We ran r2SCAN on cubic RuSi in No. 221 (under uniaxial compression along [111], all other stress components relaxed) (remark: past the first instability in r2SCAN) and found that its min. Ru-Si distance at max. stress (neighbors defined at zero strain) is 1.77 Å, its largest separation of initially neighbouring ruthenium and silicon atoms at the highest stress reached is 2.76 Å, its minimum Ru–Ru distance at maximum stress among atoms that are neighbors in the unstrained crystal is 2.94 Å, its maximum Ru-Ru distance at maximum stress among pairs that are neighbors at zero strain is 2.94 Å, its minimum Si–Si distance at maximum stress among atoms that are neighbors in the unstrained crystal is 2.94 Å and its maximum Si-Si distance at maximum stress among pairs that are neighbors at zero strain is 2.94 Å.